Calculated properties

tetragonal ordered In0.75Ga0.25Sb(110) in I-42m, Sb-terminated, with 2 In beneath, from the bulk band edges | HSE06 | ionisation energy: 4.77 eV
MgNH in P6/m, (11-20) surface, ending in 2 H over MgNH, from the bulk band edges | HSE06 | ionisation energy: 5.47 eV
monoclinic CaN2F2(001) in C2/m, F-terminated, with Ca beneath, from the bulk band edges | HSE06 | ionisation energy: 10.30 eV
trigonal SrPdWO6(0001) in P312, terminated by a half layer of Sr, with 3 O beneath, from the bulk band edges | r2SCAN | ionisation energy: 4.30 eV